RbK₂Sn₂Br₇ in #44 | r2SCAN+rVV10 | nearest neighbours (Sn–Br) 2.67 Å | nearest neighbours (K–Br) 3.04 Å | nearest neighbours (Rb–Br) 3.72 Å
LiPbSb in #129 | r2SCAN+rVV10 | nearest neighbours (Li–Sb) 2.88 Å | nearest neighbours (Pb–Sb) 3.03 Å
K₃Ca(PO₄)₂ in #12 | r²SCAN | nearest neighbours (P–O) 1.54 Å | nearest neighbours (Ca–O) 2.30 Å | nearest neighbours (K–O) 2.60 Å
NbV2Pd6 in C2/m | r²SCAN | nearest neighbours (V–Pd) 2.66 Å | nearest neighbours (Nb–Pd) 2.69 Å
SrLaAu₂ in #225 | r²SCAN | nearest neighbours (La–Au) 3.27 Å | nearest neighbours (Sr–Au) 3.27 Å
Ca₂Sc₂Pb₂O in #139 | r²SCAN | nearest neighbours (Sc–O) 2.24 Å | nearest neighbours (Ca–O) 2.75 Å | nearest neighbours (Sc–Pb) 3.09 Å
Sr₄IrGa₃ in #25 | r²SCAN | nearest neighbours (Ir–Ga) 2.47 Å | nearest neighbours (Ga–Ga) 2.57 Å | nearest neighbours (Sr–Ir) 3.14 Å | nearest neighbours (Sr–Ga) 3.22 Å
CsCaSmCl₆ in #163 | r2SCAN+rVV10 | nearest neighbours (Sm–Cl) 2.70 Å | nearest neighbours (Ca–Cl) 2.73 Å | nearest neighbours (Cs–Cl) 3.44 Å
KLiMgBr₄ in #11 | r2SCAN+rVV10 | nearest neighbours (Mg–Br) 2.48 Å | nearest neighbours (Li–Br) 2.52 Å | nearest neighbours (K–Br) 3.26 Å
Rb₂C₃O₃N₃H in #63 | r²SCAN | nearest neighbours (N–H) 1.02 Å | nearest neighbours (C–O) 1.26 Å | nearest neighbours (C–N) 1.34 Å | nearest neighbours (Rb–O) 2.94 Å
Cs₂Li₃GaS₄ in #72 | r²SCAN | nearest neighbours (Ga–S) 2.30 Å | nearest neighbours (Li–S) 2.45 Å | nearest neighbours (Cs–S) 3.62 Å
Ti₃TaNi₂ in #123 | r²SCAN | nearest neighbours (Ti–Ni) 2.57 Å | nearest neighbours (Ti–Ta) 2.90 Å
RbZnSnCl₅ in #15 | r2SCAN+rVV10 | nearest neighbours (Zn–Cl) 2.26 Å | nearest neighbours (Sn–Cl) 2.70 Å | nearest neighbours (Rb–Cl) 3.15 Å
Mg2Ag2In in C2/c | r²SCAN | nearest neighbours (Ag–Ag) 2.84 Å | nearest neighbours (Ag–In) 2.90 Å | nearest neighbours (Mg–Ag) 2.92 Å
LiEuLuS₃ in #12 | r²SCAN | nearest neighbours (Li–S) 2.46 Å | nearest neighbours (Lu–S) 2.66 Å | nearest neighbours (Eu–S) 2.91 Å
CaZn(SO₄)₂ in #147 | r²SCAN | nearest neighbours (S–O) 1.47 Å | nearest neighbours (Zn–O) 2.06 Å | nearest neighbours (Ca–O) 2.57 Å